Sn (space group #141), white-tin structure type, loaded in tension along [100], other stresses relaxed | r2SCAN meta-GGA | true tensile stress (at 1% tensile strain) 0.52 GPa | true tensile stress (at 2.5% tensile strain) 1.43 GPa | true tensile stress (at 3.8% tensile strain) 2.16 GPa | true tensile stress (at 4.4% tensile strain) 2.49 GPa | true tensile stress (at 4.7% tensile strain) 2.51 GPa
reaction Ru(dmbd)(CO)3* → Ru(CO)3* + dmbd* on Al-terminated RuAl(100) precovered with 22.3 Ru per nm², 1.61 nm² cell, dmbd: 2,3-dimethylbutadiene | RPBE//rev-vdW-DF2 (remark: the surface itself rearranges; may include the slab's own magnetism; the layer rearranges into a higher form than its reference, and a lower one may exist; the search may have missed a lower arrangement of the layer; no saddle was found on the path) | energy of the proposed path's top relative to the gas-phase reactant -2.20 eV
hydroxylated α-cristobalite SiO2(101) (single silanols, 4.9 OH/nm²), gain peak (mostly the umbrella of CH3 bonded to C; the higher in wavenumber of 2 such) in the infrared difference spectrum (after less before, reacting groups only, field normal to the surface, 20 cm-1 line width) of the step O-HfCl3* + tBuOH → O-HfCl2(OtBu)* + HCl (earlier: HfCl4 binds at O-H and loses Cl as HCl), slab model with a cell area of 1.6 nm² | r2SCAN+rVV10 (remark: such values missed their lab check in r2SCAN+rVV10; the product may have lower forms) | harmonic wavenumber 1410 cm-1
gas-phase ion-pair formation e⁻ + VCpF → VF⁺ + Cp⁻ + e⁻ | r2SCAN-D4//ωB97X-D3(BJ) (remark: not checked against measurements) | thermochemical threshold energy at 0 K 10.40 eV
beta-Ga2O3, defect pair of an indium dopant on a gallium site and an oxygen self-interstitial, charge -2, on the O site with 3 Ga at 1.84 to 1.94 Å and the Ga site with 6 O at 1.94 to 2.07 Å, atom: O with 2 Ga at 1.93 to 1.95 Å, 1 In at 2.16 Å and 2 O at 2.40 to 2.46 Å, part of the defect | r2SCAN meta-GGA | Bader charge of O (ground state) -1.32 e
amorphous In2O3, O atom (bonded to 4 In; 3.07 Å from the defect) at interstitial H (charge -1; as a hydroxyl; nearest metals In at 2.5 Å, In at 2.7 Å, In at 2.8 Å, In at 2.9 Å and In at 2.9 Å) | HSE06 on r2SCAN geometries (remark: such values missed their lab check; a learned potential made the glass; it may ionize in a larger cell; metals trap two of the electrons, and in HSE06 such forms are almost never as stable as charge +1; includes a lasting rearrangement of the glass) | quadrupole coupling C_Q of ¹⁷O 4.81 MHz
elementary step cyclo[C(CHCHO)CHCHCHCH]* → cyclo[C(CHCH)CHCHCHCH]* + O* on the Rh(100) surface | optB88-vdW//rev-vdW-DF2 (remark: the same calculation in rev-vdW-DF2 missed its lab check) | activation barrier from the adsorbed reactant 1.27 eV | energy of the transition state relative to the gas-phase reactant -3.43 eV
clean silver (111) surface, ordered monolayer of the carboxylic acid C3H6O2 (R-COOH → RCOO* + ½ H2, R = ethyl), 3.97 × 10¹⁴ molecules/cm², 2 per cell | optB88-vdW on rev-vdW-DF2 geometries (remark: not checked against measurements) | reaction energy per molecule (from the uncoated surface and the gas, negative if favourable) -0.57 eV
a regular Si-Si bond near the interface of SiO2 on Si0.75Ge0.25(001) strained to Si, 1.5 Å into the Si0.75Ge0.25 from interface 1, total charge 0, reaction: Si-Si + H2O → Si-OH + H-Si | r2SCAN+rVV10 (remark: one path at one site in one model; a route with other bond changes is lower; HSE06 and r2SCAN have different tops; not checked against measurements) | energy of the transition state relative to the neutral site alone and H2O in the gas 2.84 eV
otherwise H-covered (0001) surface of 4H-SiC, reaction H(g) + SiH3* → SiH2* + H2(g) (abstraction by a radical) at a surface Si atom, neighbouring Si capped by H, 0.98 nm² simulation cell | r2SCAN+rVV10 (remark: this method missed its lab check on barriers; no saddle was found) | activation barrier (from the start of the path) 0.00 eV | overall barrier (largest rise from any state to a later one, desorption included) 0.03 eV
wurtzite GaN (space group P63mc), Ge on Ga's site next to Zn on Ga's site, charge 0, atom: N with 1 Ge at 1.85 Å, 2 Ga at 1.95 to 1.96 Å and 1 Zn at 2.07 Å, 1.8 Å from the defect | HSE06 ΔSCF on r2SCAN geometries (remark: such values missed their lab check) | core-level N 1s binding-energy shift (relative to the perfect crystal) 0.13 eV
an O vacancy holding one H in amorphous In-Ga-Sn oxide (In:Ga:Sn = 1:1:1), mean over sites | HSE06 hybrid DFT (remark: a learned potential made the glass; not checked against measurements; in r2SCAN it would probably ionise first at some sites) | lowest single-hop barrier (charge +1, from H on metal to a hydroxyl) 1.25 eV
amorphous In-Ga mixed oxide with a molar In-to-Ga ratio of 1:5, In atom (bonded to 5 O; 2.59 Å from the defect) at an O vacancy holding one H (charge +1; as H on metal; the missing O was bonded to 1 In and 2 Ga; nearest metals Ga at 1.7 Å, Ga at 1.8 Å, In at 2.6 Å, Ga at 3.3 Å and In at 3.7 Å) | LAK on r2SCAN geometries (remark: such values missed their lab check, which had only other elements; a learned potential made the glass) | quadrupole coupling C_Q of ¹¹⁵In -268 MHz
bare MgO (100) substrate, surface O atom (bonded to Mg, and to C of the adsorbate; 2.2 Å above the adsorbate-free surface's top heavy atom) beside reacted hexafluorobutadiene (split into C4F5 (on Mg and O) and F (on Mg)), adsorbed at an areal density of 0.71/nm² | PBEsol ΔSCF on r2SCAN+rVV10 geometries (remark: its lab check passed, but had no case like this; other products may be lower) | core-level O 1s binding energy (from the vacuum level of the adsorbate-free surface, calibrated to one measured line) 536.23 eV | core-level O 1s binding-energy shift (relative to the substrate's own line) 2.19 eV
bilayer of a-Al2O3 on top of a-InGaZnO4, O vacancy with added 2 Cl (charge 0; 0.4 Å into the amorphous InGaZnO4 from the interface; nearest its centre are Cl at 0.9 Å, Cl at 2.4 Å and Al at 2.5 Å) in a stack | PBEsol on HSE06 geometries (remark: atoms' shifts narrowly missed their lab check; one small model of the interface; includes a wider rearrangement of the stack) | initial-state O 1s binding-energy shift caused by the defect (one atom 5.0 Å from the defect's centre) 0.00 eV
amorphous In-Ga mixed oxide with a molar In-to-Ga ratio of 1:2, O atom (bonded to 2 In and 2 Ga; 3.85 Å from the defect) at interstitial H (charge +1; as a hydroxyl; nearest metals Ga at 2.4 Å, Ga at 2.5 Å, In at 2.6 Å, Ga at 2.9 Å and In at 3.3 Å) | HSE06 on r2SCAN geometries (remark: such values missed their lab check; a learned potential made the glass; includes a lasting rearrangement of the glass) | quadrupole coupling C_Q of ¹⁷O -2.45 MHz
the reaction N2H4* → 2 NH2* on Ir(111) precovered with 1.9 hfac per nm², 1.61 nm² cell, hfac: hexafluoroacetylacetonate | rev-vdW-DF2 (remark: this method missed its lab check on clean surfaces' barriers; the barrier may be too low, as DFT didn't follow the whole path; the clean surface's cell may differ in width) | energy of the transition state less that on the clean surface, both relative to the gas -0.33 eV
monoclinic HfO2, magnesium dopant on a hafnium site, orientation-averaged, 1E20 defects/cm3, defect charge +1 e, 1 unpaired e⁻, free-carrier scattering not included | HSE06 (partly with r2SCAN force constants) + T-matrix and Boltzmann transport (remark: the same calculation in r2SCAN missed its lab check on dopants that give free carriers; leaves out scattering by the defect's spin or reorientation; the host's anharmonic force constants fit less well than usual) | lattice thermal conductivity at 300 K (with only the defect's mass change) 12.2 W/(m K)
diamond cubic Si (space group Fd-3m), In on Si's site next to interstitial Cr, charge +1, spin 2, about Cs symmetry, nucleus: Si with 4 Si at 2.32 to 2.36 Å, 4.84 Å from the atom with the most spin, mean of 2 alike | HSE06 hybrid DFT | net spin on the atom (in its Voronoi cell) 0.005 electrons | net s spin on the atom (in its PAW sphere) 0.002 electrons | net p spin on the atom (in its PAW sphere) -0.002 electrons | net d spin on the atom (in its PAW sphere) 0.001 electrons
gas-phase dissociation YCl3(PMe3)⁻ → YCl2(PMe3)⁻ (as loosely held pieces) + Cl | ωB97M-V//ωB97X-D3(BJ) (remark: not checked against measurements; a ground state's spin is unsure) | dissociation energy at 0 K 5.59 eV
BN (space group #216), iron dopant on a boron site, charge -1, spin 2, about D2d symmetry, nucleus: B with 4 N at 1.51 to 1.59 Å, 2.59 Å from the atom with the most spin, mean of 4 alike | HSE06 hybrid DFT (remark: in a test radical the isotropic part was over 25% off the all-electron value) | isotropic ¹¹B hyperfine coupling a 2.66 MHz | axial ¹¹B hyperfine coupling b (A∥ = a + 2b) 1.28 MHz
theta-Al2O3 (space group C2/m), Ga on Al's site next to Hf on Al's site, in its lowest form at each charge | HSE06 hybrid DFT (remark: its two charges lie on unlike sites or axes; not checked against measurements) | transition level above the valence band top at a hydrostatic volume change of -1.5% (+1/-1) 5.378 eV | transition level above the valence band top at a hydrostatic volume change of +1.5% (+1/-1) 5.372 eV | transition level above the valence band top at -2% biaxial strain in the (001) plane (+1/-1) 5.325 eV | transition level above the valence band top at -1% strain under uniaxial stress along [100] (+1/-1) 5.358 eV | transition level above the valence band top at +1% strain under uniaxial stress along [100] (+1/-1) 5.395 eV
amorphous Ga-Zn mixed oxide with a molar Ga-to-Zn ratio of 1:2, Zn atom (bonded to 3 O and 1 H; to 4 O without the defect; 1.99 Å from the defect) at an O vacancy holding two H (charge 0; as two H on metals; the missing O was bonded to 1 Ga and 3 Zn; nearest metals Ga at 1.7 Å, Zn at 2.2 Å, Zn at 2.4 Å, Zn at 2.5 Å and Zn at 3.3 Å) | HSE06 on r2SCAN geometries (remark: such values missed their lab check; a learned potential made the glass; includes a lasting rearrangement of the glass) | quadrupole coupling C_Q of ⁶⁷Zn 43.6 MHz
wurtzite CdSe (space group #186), palladium at an interstitial site | r2SCAN+rVV10 | Bader charge of the Pd atom (defect charge +2) 0.37 e | Bader charge of the Pd atom (defect charge +1) 0.00 e | Bader charge of the Pd atom (defect charge 0) -0.19 e